First-principles data

Calculations on Sn_5 cluster on the clean TiC(100) surface (not reacted with the substrate) with DFT-PBEsol (remark: the same calculation in r2SCAN+rVV10 missed its lab check; a larger cell may hold a lower, longer shape) yield a heaped or upright form energy, taken relative to the flat-lying form of 1.19 eV.
With r²SCAN ΔSCF on r²SCAN+rVV10 geometries, we obtain for an N atom (in H5N2Si; bonded to 2 H and N; accepting an H bond from O, donating an H bond to O) of the adsorbed product of the step O-SiH3* + N2H4 → O-SiH2(NHNH2)* + H2 (earlier: SiH3(NiPr2) binds at O-H and loses NiPr2 as HNiPr2) on α-cristobalite SiO2(101) surface with 4.9 single silanol groups per nm² (θ = 0.61 nm⁻²) (remark: not checked against measurements; the product may have lower forms) a N 1s core-level shift (CLS) from the line of N with bonds to 2 H and to N in gas-phase N2H4 of 0.32 eV, a N 1s BE shift due to initial-state effects (ref. N bound to 2 H and N in N2H4 vapour) of 1.55 eV and a relaxation contribution to the N 1s chemical shift, referenced to nitrogen bonded to 2 H and one N in the free N2H4 molecule of -1.23 eV.
Calculations on V at the Cu(111)/TiN(111) coincidence interface with Ti-terminated TiN (solute coverage 1 atom per 0.66 nm², 4:3 coincidence cell, 30° rotation, TiN strained -2.4% and -2.4%) with DFT-PBEsol (remark: not checked against measurements; an idealized interface, with no sites tried inside the TiN) yield a segregation energy at the most stable site, relative to a substitutional site in bulk Cu (negative = favorable segregation) of -0.42 eV.
With r²SCAN+rVV10, we obtain for the band of the bend of CH bonded to two C and Co (the 6th highest in wavenumber of 6 such; 4 modes per cell) at the reacting site after the step CoCp(CO)2 → Co(C5H5)(CO)* + CO* on Ir(111) (clean) (supercell cross-section 1.0 nm²) (remark: not checked against measurements; the product may have lower forms) an infrared intensity I_⊥ (per cell, field perpendicular to the surface plane) of 32 km/mol.
With DFT (r2SCAN), we obtain for one oxygen atom introduced into the amorphous Ni55W45 structure (mean value for the set of cells) (remark: not checked against measurements; the glass itself settled at a site, which makes this unsure; a cell of the glass isn't fully settled; the settled glass's own saddles weren't calculated, which makes the barrier unsure; a most stable site has a host atom moved to another place, and a lower one may have been missed; a learned potential made the glass) a ΔE_ZPE for the activation energy of diffusion of -0.01 eV.
Calculations on Cu_Y in C-type Y2O3 (charge +1, spin 1/2, on the Y site with 6 O at a mean 2.28 Å, about C1 symmetry, nucleus: O with 1 Cu at 1.90 Å and 3 Y at 2.29 to 2.41 Å, 3.09 Å from the atom with the most spin) with r²SCAN on HSE06 geometries (remark: in a test radical the isotropic part was over 25% off the all-electron value) yield a ¹⁷O isotropic hyperfine coupling constant of -3.25 MHz and an anisotropic ¹⁷O hyperfine coupling constant b (A∥ = a + 2b) of -3.85 MHz.
Calculations on a shorted capacitor of polar (Pca21) Hf0.5Zr0.5O2 (111) between Rh(111) electrodes (6 cation planes thick, ordered alloy, fcc Rh strained to fit the film, abrupt single-domain model, polarization counted from cubic fluorite, with 1/2 O added for each outermost cation at its top interface) with TASK on r²SCAN+rVV10 geometries (remark: not checked against measurements) yield a change in mean electron barrier of both interfaces on polarization reversal (P_up − P_down) of 0.09 eV.
With binary-encounter-Bethe (BEB) theory on G0W0 levels//ωB97X-D3(BJ), we obtain for gaseous InBr3(PMe3) (name: tribromo(trimethylphosphine)indium) (remark: this method missed its lab check) a maximum total EI cross section of 30.1 Å².
With r²SCAN+rVV10//rev-vdW-DF2, we obtain for the reaction AlH3Cl* + NiCl* → AlH2Cl* + NiHCl* on the Al-terminated NiAl(100) surface (remark: this method puts whole depositions too far uphill) a Δ_rE for separately adsorbed species of -0.25 eV.
With PBEsol on HSE06 geometries, we obtain for Si_Zr-Y_Zr in baddeleyite (ZrO2) (charge 0, spin 1/2, about C1 symmetry, nucleus: Zr with 7 O at 2.03 to 2.28 Å, 4.24 Å from the atom with the most spin) (remark: a lower, rearranged state exists) an e²qQ/h (⁹¹Zr) of 25.2 MHz and a Voronoi spin population of the atom of 0.011 electrons.
With harmonic transition-state theory on optB88-vdW//rev-vdW-DF2, we obtain for the decomposition of surface-bound MoO2Br2 to surface-bound MoOBr2 and O on Mo(110) with 3.6 coadsorbed C2H5 per nm² (cell cross-section 1.12 nm^2) (remark: the same calculation in rev-vdW-DF2 missed its lab check on clean surfaces' barriers; the layer rearranges into a higher form than its reference, and a lower one may exist; may be too fast, as any rise to the separated fragments isn't counted) a log₁₀ of the forward rate constant k_f (s⁻¹) at 200 °C of 11.4, a log₁₀ of the forward rate constant k_f (s⁻¹) at 300 °C of 11.5, a log₁₀ of the forward rate constant k_f (s⁻¹) at 400 °C of 11.7 and a log10(reaction probability per collision from the gas) at 300 °C, site blocking by the layer ignored of 0.0.
Calculations on O dopant on the P sublattice at the In-core Lomer dislocation (pure edge) in indium phosphide InP (space group F-43m) (Burgers vector 1/2⟨110⟩, line along ⟨110⟩, glide plane (001), core structure: 5/7 ring, one defect per 16.7 Å of line) with HSE06 on r²SCAN geometries (remark: not checked against measurements; the crystal between the cell's cores is strongly sheared) yield an equilibrium charge state q at the dislocation core for E_F = E_VBM + E_g/2 of 1 e, a lowest-formation-energy charge state in the bulk crystal, E_F at midgap of 1 e and a (+1/0) transition level above the bulk valence band maximum for the defect in bulk material of 1.14 eV.
Calculations on an O vacancy in amorphous In-Ga oxide (In:Ga = 1:5) (180-atom sample no. 5, Fermi level at the conduction band minimum, against ½O2) with hybrid DFT (HSE06) (remark: a learned potential made the glass; not checked against measurements) yield a lowest defect formation energy over all sites, charge state +2 of 2.95 eV.
Calculations on Zn on Al's site next to Zn on Al's site in wurtzite AlN (space group P63mc) (charge +1, spin 3/2, about Cs symmetry, nucleus: N with 3 Al at 1.87 to 1.91 Å and 1 Zn at 1.98 Å, 3.26 Å from the atom with the most spin, mean of 2 alike) with hybrid DFT (HSE06) yield a principal component of A(¹⁴N) with the smallest absolute value of -0.08 MHz, a nitrogen-14 hyperfine interaction tensor eigenvalue with the middle absolute value of -1.33 MHz, an A(¹⁴N) principal value (largest in magnitude) of 10.5 MHz and a core contribution to A_iso(¹⁴N) of -4.31 MHz.
With rev-vdW-DF2, we obtain for the reaction AlH3(N(CH3)3)* → AlH3* + N(CH3)3* on Al/Sc-terminated Al3Sc(111) precovered with 3.0 (Cp) per nm² (cell cross-section 2.03 nm^2) (remark: this method missed its lab check on clean surfaces' barriers; the surface itself rearranges; may include a further rebuilding of the surface; no saddle was found on the path) an energy barrier of the proposed pathway from the adsorbed reactant of 0.61 eV.
Calculations on the reaction Al(acac)(CH3)2* → Al(CH3)2* + acac* on Al/Cu-terminated η2-CuAl(001) (axes b < c < a) (acac: acetylacetonate) with r²SCAN+rVV10//rev-vdW-DF2 (remark: the same calculation in rev-vdW-DF2 missed its lab check; only an estimate, as no saddle converged) yield an energy barrier for the surface reaction from the adsorbed initial state of 1.45 eV and an E_TS relative to the gas-phase reactant of -0.94 eV.
Calculations on NiSi (MnP-type), (111) twin boundary, Co on Ni site (area per solute atom of 1.14 nm²) with DFT-PBEsol (remark: not checked against measurements) yield a minimum segregation energy over all sites, relative to a substitutional site in bulk NiSi (negative if bound) of 0.05 eV.
With hybrid DFT (HSE06), we obtain for a regular Si-Si bond with added H and OH near the interface of SiO2 on Si0.75Ge0.25(001) strained to Si (1.6 Å into the Si0.75Ge0.25 from interface 1) (remark: one site in one model; its depth differs with its charge) a net spin moment of the cell at charge +2 of 0.00 Bohr magnetons.
With DFT (r2SCAN), we obtain for a Ga atom (bonded to 4 O at 1.81 to 1.87 Å) in amorphous oxide with a metal composition of In:Ga:Zn = 1:1:4 (no defects, quench #6) (remark: such values missed their lab check; a learned potential made the glass) a quadrupole interaction constant C_Q of the ⁷¹Ga nucleus of 11.5 MHz and an electric field gradient asymmetry parameter of 0.60.
Calculations on Cl diffusion along the Rh(111)/N-terminated WC-type TaN(0001) coincidence interface (16:13 surface unit cells, twist angle 13.9°, in-plane strain in TaN of 1.5% and 1.5%) with RPBE (remark: the same calculation in r2SCAN missed its lab check; an idealized interface) yield a segregation energy referenced to the solute's lowest-energy site in bulk Rh (negative values favor segregation) of -1.83 eV.
Calculations on Li_Ga-Mn_Ga in gallium nitride GaN (minimum-energy configuration at every charge state) with DFT (r2SCAN) (remark: not checked against measurements) yield a relaxation volume (charge state -2, electron reservoir at the VBM) of 2.8 Å^3, a relaxation volume in charge state -2 with the Fermi level at the conduction band minimum of -8.6 Å^3, a dΔE_f/dε for (001) in-plane biaxial strain (positive in tension), q = -2, ε_F = 0 at the VBM of -17 meV/%, a lowest slope of formation energy vs. tensile strain among defect orientations, uniaxial stress along [100], charge -2, Fermi level at the valence band maximum of -21 meV/% and a maximum strain derivative of the defect formation energy over orientations, uniaxial tension along [100], charge state -2, Fermi level at the VBM of 2 meV/%.
With harmonic transition-state theory on RPBE//rev-vdW-DF2, we obtain for the reaction NiCp(NO)* → Ni(cyclo[CCHCHCHCH])(NO)* + H* on Ni-terminated δ-Ni2Si(100) (axes b < a < c) precovered with 2.9 N(CH3)2 per nm² (cell cross-section 1.05 nm^2) (remark: the layer rearranges into a higher form than its reference, and a lower one may exist; an adsorbate's ring lies on the surface, and has nearly left its metal; the surface itself rearranges; may be too fast, as any rise to the separated fragments isn't counted) a log₁₀ of the forward rate constant k_f (s⁻¹) at 200 °C of 5.1, a log₁₀ of the forward rate constant k_f (s⁻¹) at 300 °C of 6.7 and a log₁₀ of the forward rate constant k_f (s⁻¹) at 400 °C of 7.9.
With harmonic transition-state theory on rev-vdW-DF2, we obtain for I elimination from adsorbed SiBrI3 to adsorbed SiBrI2 on Si-terminated ZrSi2(021) (lattice axes c < a < b) (remark: this method missed its lab check on barriers; an adsorbed state has a lower form, perhaps behind a barrier; no saddle, as the path falls straight to the products) a log₁₀ of the forward rate constant k_f (s⁻¹) at 200 °C of 11.9, a log₁₀ of the forward rate constant k_f (s⁻¹) at 300 °C of 11.9 and a log₁₀ of the forward rate constant k_f (s⁻¹) at 400 °C of 11.9.
Calculations on the recoil ejection of Ta from the surface of bare cubic TaN(100) (Ta recoil perpendicular to and away from the surface, site 0.35 Å below the outermost atom, 5 Ta–N surface bonds, cell area 0.77 nm², 0 K) with RPBE on r²SCAN geometries (remark: not checked against measurements) yield an energy required to fully detach neutral Ta without re-optimisation of any atomic positions of 8.29 eV.
With r²SCAN on HSE06 geometries, we obtain for Ge on Al's site next to Si on Al's site in α-Al2O3 (space group R-3c) (charge +1, spin 1/2, about C1 symmetry, nucleus: O with 3 Al at 1.85 to 1.97 Å and 1 Ge at 1.94 Å, 1.94 Å from the atom with the most spin) (remark: this charge is never the stable one; in a test radical the isotropic part was over 25% off the all-electron value) a ¹⁷O isotropic hyperfine coupling constant of -136 MHz and an anisotropic ¹⁷O hyperfine coupling constant b (A∥ = a + 2b) of -19.6 MHz.
With r²SCAN+rVV10, we obtain for diffusion of the interstitial O along the coincidence interface of Pnma NiSi(010) with two sheets of graphene (matched at 4:21 surface cells, rotated by 12.6°, graphene strained by 2.4% and 1%) (remark: the same calculation in r2SCAN missed its lab check; an idealized interface) an activation energy for migration along [100] of 1.88 eV and an activation energy for migration along [00-1] of 1.88 eV.
Calculations on the gas-phase ligand exchange Ni(CH2CHCH2)Cp + SiF4 → NiCpF + SiF3CH2CHCH2 with transition-state theory with Eckart tunneling on PW6B95-D3(BJ)//ωB97X-D3(BJ) (remark: not checked against measurements; needs a change of spin, so may be far slower; another path, which needs no crossing of spins, may set the rate) yield a triplet-channel log₁₀[k_∞(100 °C)/(cm³ molecule⁻¹ s⁻¹)] of -26.8, a triplet-channel log₁₀[k_∞(200 °C)/(cm³ molecule⁻¹ s⁻¹)] of -24.0, a triplet-channel log₁₀[k_∞(300 °C)/(cm³ molecule⁻¹ s⁻¹)] of -22.2 and a triplet-channel log₁₀[k_∞(400 °C)/(cm³ molecule⁻¹ s⁻¹)] of -20.9.
With optB88-vdW//rev-vdW-DF2, we obtain for cyclo-CH2CH2CH2CH2CH2 adsorbed on Pt(111) (remark: the same calculation in rev-vdW-DF2 missed its lab check on binding energies) an adsorption Gibbs free energy ΔG_ads(T, p) at T = 200 °C and p = 10 Pa, harmonic approximation of 0.41 eV, an adsorption Gibbs free energy ΔG_ads(T, p) at T = 300 °C and p = 10 Pa, harmonic approximation of 0.66 eV and an adsorption Gibbs free energy ΔG_ads(T, p) at T = 400 °C and p = 10 Pa, harmonic approximation of 0.89 eV.
Calculations on an O atom (bonded to 1 In, 1 Ga and 1 Zn at 1.81 to 2.06 Å) in amorphous oxide with a metal composition of In:Ga:Zn = 1:2:1 (no defects, quench #6) with DFT (r2SCAN) (remark: such values missed their lab check; a learned potential made the glass; the sign means little, as η is near 1) yield a C_Q(¹⁷O) of -4.91 MHz and an electric field gradient asymmetry parameter of 0.90.
With DFT-PBEsol, we obtain for Os on Au's site at the 1/2⟨110⟩ 60° dislocation in Au (space group Fm-3m) (Burgers vector 1/2⟨110⟩, line along ⟨110⟩, glide plane (111), one defect per 8.7 Å of line) (remark: the same calculation in r2SCAN missed its lab check in other metals) an E_b to the dislocation, positive if attractive of 0.03 eV.
With DFT (r2SCAN), we obtain for an O vacancy with added H and F near the interface of Si4O5N2 on Si(001) (0.3 Å deep in a-Si4O5N2, measured from interface 1) (remark: one site in one model; its depth differs with its charge; not checked against measurements) a passivation reaction energy (negative if exothermic) exchanging atoms with H2 molecules and F2 molecules at a Fermi level at mid-gap of Si of -4.78 eV and a passivation reaction energy (negative if exothermic) from HF (Fermi level at mid-gap of Si) of -1.97 eV.
With HISS, we obtain for Ba_Hf-Ta_Hf in baddeleyite-type HfO2 (total spin moment of 1 μB in the -2 charge state and 2 μB in the -3 charge state) (remark: the spin is unsure; the pair isn't bound at some charges; such values missed their lab check) an E_abs for electron photoemission to the conduction band from q = -3 (vertical) of 1.15 eV.